| Crystal | Symmetry | Functional | Result |
|---|---|---|---|
| MgMoO3 | C2/m | r²SCAN | B0 149 GPa |
| GdOCl | P-6m2, #187 | r²SCAN | D_calc 6.17 g/cm^3; formation energy with respect to competing phases 223 meV per atom; cohesive energy per atom 5.88 eV/atom |
| SrCdClF3 | P4/nmm, #129 | r²SCAN | ΔEf -3.03 eV/atom |
| Ir overlayer on Rh/Pt(111) (+0.5% applied strain) | - | Our DFT code (PBE) | d-band center relative to the Fermi level -2.14 eV; minimum site-exchange energy with the second layer 0.06 eV; vertical distance of OH above the scaling line 0.08 eV; oxygen reduction overpotential 1.18 V |
| LaYNi3 | R-3m | PBE | ΔEf -0.32 eV/atom |
| TiN: the TiN(001) surface with 1 Cl, 1 O and 1 H added, and 1 Ti removed, structure b90c6d | - | r²SCAN | energy difference ΔE with respect to the starting configuration 0.65 eV |
| KNa2PO4 | I-42m, #121 | evGW0 | computed band gap 8.40 eV |
| silicon–germanium containing 30% germanium and 10^20 gallium atoms/cm³, annealed at 725 °C following growth at 900 °C in a hydrogen ambient of 10^0 bar | - | VASP (PBEsol with hybrid band edges) | log₁₀ of the hole density in cm⁻³ 20.00; acceptor level EA 0.0326 eV |